crystal & symmetry & system & method & remark & ²⁵Mg HFC principal component A$_{ii}$ (smallest in magnitude) [MHz] & intermediate-magnitude principal value of the ²⁵Mg hyperfine tensor [MHz] & largest-magnitude ²⁵Mg A-tensor eigenvalue [MHz] \\
\hline
MgO & Fm-3m & vacancy of Mg next to a vacancy of O, charge -1, spin 1/2, about C4v symmetry, nucleus: Mg with 5 O at 2.02 to 2.14 Å, 3.12 Å from the atom with the most spin, mean of 4 alike & HSE06 & the isotropic part lacks core polarization & -13.4 & -13.4 & -17.9 \\